Computed values

compound  symmetry  case  theory  calculated smallest valence-to-conduction band gap at the same k-point [eV]
Sc2PbSnO6  R-3  -  M06-SX  4.882
ordered BeMg0.5Hg0.5Se2  I-4  same cell size and shape as Be2CdHgSe4  HSE  2.528
NaAg3ZrSe4  P-43m  -  HLE16  2.537
IrPTe  P2_13  -  HSE  2.247